Task: estimate the r2SCAN result for Pt₃Se (No. 63).
Answer: formation energy from the elements 0.10 eV/atom

Q: What does HSE06 give for Mg₄Pd₃In (No. 123) (remark: doubtful: it includes the strain energy of another functional's geometry)?
A: The formation energy from the elements is -0.68 eV/atom.

Task: estimate the MACE-MPA-0 (machine-learned potential) result for Pt₄Cu₃AgSb₈ (No. 164).
Answer: formation energy from the elements -0.24 eV/atom

Q: What does PET-OMat-S (machine-learned potential) give for HfMnIrRh (F-43m)?
A: The formation energy from the elements is -0.64 eV/atom.

Task: estimate the PBEsol result for Lu₂YAlO₆ (No. 148).
Answer: formation energy from the elements -3.40 eV/atom

Task: estimate the PBEsol result for Co₂CuSi₂ (No. 160).
Answer: formation energy from the elements -0.35 eV/atom

Q: What does AM05 give for TiMo₃V₂N₆ (No. 156) (remark: doubtful: it includes the strain energy of another functional's geometry)?
A: The formation energy from the elements is -1.13 eV/atom.

Task: estimate the LDA result for CdGaBiSe (R3m) (remark: doubtful: it includes the strain energy of another functional's geometry).
Answer: formation energy from the elements -0.23 eV/atom

Task: estimate the r2SCAN result for In₆P₃AsSb₂ (No. 156).
Answer: formation energy from the elements -0.28 eV/atom

Q: What does GAM give for TaCu3Al2 (P63/mmc)?
A: The formation energy from the elements is -0.06 eV/atom.

Q: What does LDA give for CsLiZnTe₂ (No. 119)?
A: The formation energy from the elements is -0.93 eV/atom.

Task: estimate the HSE06 result for SrPdS2O (Cmcm) (remark: doubtful: it includes the strain energy of another functional's geometry).
Answer: formation energy from the elements -1.02 eV/atom

Q: What does LDA give for YMnNi₄ (No. 216) (remark: doubtful: it includes the strain energy of another functional's geometry)?
A: The formation energy from the elements is -0.16 eV/atom.

Q: What does HSE06 give for 2H-MoSSe (P63mc) (remark: doubtful: it includes the strain energy of another functional's geometry)?
A: The formation energy from the elements is -0.51 eV/atom.

Task: estimate the r2SCAN result for Ca₄N₂HCl (No. 166).
Answer: formation energy from the elements -1.39 eV/atom

Task: estimate the MS-PBEl result for Ag4Sn (C2/m).
Answer: formation energy from the elements -0.04 eV/atom

Task: estimate the AM05 result for Rb₂Hg₃Pb₂S₈ (No. 2) (remark: doubtful: it includes the strain energy of another functional's geometry).
Answer: formation energy from the elements -0.40 eV/atom

Q: What does OFR2 give for Ca₄Rh₂Au₂CN (No. 139) (remark: doubtful: it includes the strain energy of another functional's geometry)?
A: The formation energy from the elements is -0.63 eV/atom.

Task: estimate the SevenNet-0 (machine-learned potential) result for Cs₂N₃I (No. 127).
Answer: formation energy from the elements -0.71 eV/atom

Task: estimate the SOGGA11 result for CoWP₂ (No. 194).
Answer: formation energy from the elements -0.62 eV/atom

Q: What does PBEsol give for La₃SiN (No. 63)?
A: The formation energy from the elements is -0.88 eV/atom.

Q: What does r2SCAN give for Al₂GeO₂ (No. 139)?
A: The formation energy from the elements is -1.66 eV/atom.

Q: What does LAK give for TiCuNiGa (No. 216)?
A: The formation energy from the elements is -0.38 eV/atom.

Q: What does BLYP give for ScInSe₃ (No. 10) (remark: doubtful: it includes the strain energy of another functional's geometry)?
A: The formation energy from the elements is -0.99 eV/atom.